First-principles data

At the DFT (PBEsol) level, InAl7As5Sb3 (R3m, #160) shows a mh* (harmonic average over directions) of 0.186 m0.